1. ZnCoTe$_2$ (R3m): DFT-LDA density of states within about 0.2 eV of the Fermi level 0.789 states/eV per atom, mean Fermi velocity 3.688 10⁵ m/s, spin polarisation near the Fermi level -4.80 %, largest spin moment on one atom 0.872 μB
2. HfSnCu$_2$O$_4$ (Cm): rev-vdW-DF2 density of states within about 0.2 eV of the Fermi level 0.192 states/eV per atom